When thallium hexafluoroarsenate [R-3] is calculated with PBEsol, the energy of formation is -2.09 eV per atom.
We ran r²SCAN+SOC on BaAuSbTe<sub>3</sub> [P2<sub>1</sub>/m] (remark: doubtful: it includes the strain energy of another functional's geometry) and found that its energy of formation is -0.72 eV per atom.
When HgZn<sub>2</sub>S<sub>2</sub>Te [P3m1] is calculated with r²SCAN+D4, the energy of formation is -0.57 eV per atom.
When TaMo intermetallic [Pmmm] is calculated with r²SCAN+SOC (remark: doubtful: it includes the strain energy of another functional's geometry), the energy of formation is -0.18 eV per atom.
We ran PBEsol on Ti<sub>2</sub>W<sub>2</sub>AlC<sub>3</sub> (titanium tungsten aluminum carbide) [P6<sub>3</sub>mc] and found that its energy of formation is -0.56 eV per atom.
When Ga<sub>4</sub>Se<sub>3</sub>S [Cm] is calculated with BLYP+D3(BJ) (remark: doubtful: it includes the strain energy of another functional's geometry), the energy of formation is -0.65 eV per atom.
We ran PBEsol on ScIn3Ga2Al4N10 [C2] (remark: doubtful: it relaxed to a cell whose proportions differ from the given one's by over 8%) and found that its energy of formation is -0.85 eV per atom.
We ran PBEsol on Zr<sub>4</sub>CuAu<sub>3</sub>In<sub>4</sub> intermetallic [P-43m] and found that its energy of formation is -0.48 eV per atom.
We ran LDA on β-lithium orthotantalate [C2/c] (remark: doubtful: it includes the strain energy of another functional's geometry) and found that its energy of formation is -2.79 eV per atom.
We ran r2SCAN on VIr<sub>3</sub>In<sub>2</sub> intermetallic [P4/mmm] and found that its energy of formation is -0.30 eV per atom.
When Ca<sub>6</sub>HfSe<sub>6</sub>S<sub>2</sub> [I4/mmm] is calculated with r2SCAN, the energy of formation is -2.20 eV per atom.
When CuGeSiP<sub>3</sub> [Cm] is calculated with BEEF-vdW (remark: doubtful: it includes the strain energy of another functional's geometry), the energy of formation is -0.14 eV per atom.
When Sb<sub>4</sub>As<sub>2</sub>TeSe<sub>3</sub> [Cm] is calculated with rev-vdW-DF2, the energy of formation is -0.13 eV per atom.
When YbAu3 [Pmmn] is calculated with MS-PBEl (remark: doubtful: it includes the strain energy of another functional's geometry), the energy of formation is -0.72 eV per atom.
When Ti<sub>7</sub>Fe<sub>4</sub>Co<sub>2</sub> intermetallic [C2/m] is calculated with SevenNet-0 (machine-learned potential), the energy of formation is -0.36 eV per atom.
We ran rVV10 on a sheet of HfSSe [Cm] (1 layer) and found that its energy of formation is -1.39 eV per atom.
When SrAu<sub>2</sub>Zn<sub>2</sub> intermetallic [P4/nmm] is calculated with PET-OMat-S (machine-learned potential), the energy of formation is -0.54 eV per atom.
We ran PET-OMAD-S (machine-learned potential) on SnGe<sub>2</sub>Si<sub>2</sub>C [Cm] and found that its energy of formation is 0.32 eV per atom.
When L-Mg<sub>2</sub>NF is calculated with SevenNet-l3i5 (machine-learned potential), the energy of formation is -1.83 eV per atom.
When SrAuZn<sub>2</sub>Sn intermetallic [I4mm] is calculated with rev-vdW-DF2 (remark: doubtful: it includes the strain energy of another functional's geometry), the energy of formation is -0.43 eV per atom.
When Mg<sub>3</sub>CrN<sub>4</sub> (magnesium chromium nitride) [Pmn2<sub>1</sub>] is calculated with PET-OMat-S (machine-learned potential), the energy of formation is -0.79 eV per atom.
We ran SOGGA on Ta<sub>2</sub>Ru<sub>3</sub>Rh<sub>3</sub> intermetallic [Pm] and found that its energy of formation is -0.38 eV per atom.
When Zr<sub>2</sub>Ti<sub>2</sub>Nb<sub>2</sub>Ni<sub>9</sub> intermetallic [P1] is calculated with r2SCAN, the energy of formation is -0.22 eV per atom.
When Cs<sub>2</sub>CuAs (cesium copper arsenide) [Cmcm] is calculated with MS-PBEl, the energy of formation is -0.28 eV per atom.
When NiAg<sub>2</sub>Cu<sub>2</sub>Ir<sub>2</sub> intermetallic [Cm] is calculated with PBEsol, the energy of formation is 0.35 eV per atom.
When CaCu4Zn2 [I4/mmm] is calculated with N12, the energy of formation is -0.10 eV per atom.
We ran PBEsol on LaSeO<sub>3</sub>F [P-1] and found that its energy of formation is -2.41 eV per atom.
We ran r²SCAN+SOC on Ta<sub>3</sub>NbPt<sub>8</sub> intermetallic [Immm] (remark: doubtful: it includes the strain energy of another functional's geometry) and found that its energy of formation is -0.77 eV per atom.
We ran PET-OMat-S (machine-learned potential) on Pd<sub>2</sub>Pt<sub>3</sub>Te (palladium platinum telluride) [C2/m] and found that its energy of formation is -0.10 eV per atom.
We ran r2SCAN on V<sub>4</sub>WRu intermetallic [P4/mmm] and found that its energy of formation is -0.25 eV per atom.
We ran rev-vdW-DF2 on Ti<sub>3</sub>V<sub>3</sub>Pt<sub>2</sub> intermetallic [R32] and found that its energy of formation is -0.57 eV per atom.
When Hf<sub>6</sub>SnC (hafnium tin carbide) [R-3] is calculated with MS0 (remark: doubtful: it includes the strain energy of another functional's geometry), the energy of formation is -0.35 eV per atom.